ordered GeS₀.₅Se₀.₅ (Pmn2₁, #31) / LDA / hole mass (harmonic mean over directions) 0.268 m_e / shear modulus (Hill average) 30.99 GPa / Young's modulus (Hill average) 76.44 GPa / Poisson's ratio (Hill average) 0.233